Calculated properties

Calculations on RuHCl6 (space group C2/m) with r2SCAN+rVV10 yield a highest spin moment in any atom-centred sphere of 1.61 μB.
With r2SCAN+rVV10, we obtain for KLiNpTe3 (space group P21/m) a highest spin moment in any atom-centred sphere of 3.26 μB.
Calculations on V3Si (space group I-42m) with r2SCAN meta-GGA yield a highest spin moment in any atom-centred sphere of 0.19 μB and an energy of the lowest competing magnetic order relative to the lowest altermagnetic order of -0.4 meV per magnetic atom.
Calculations on Hf2TiZnN (space group P4/mmm) with r2SCAN meta-GGA yield a highest spin moment in any atom-centred sphere of 0.33 μB.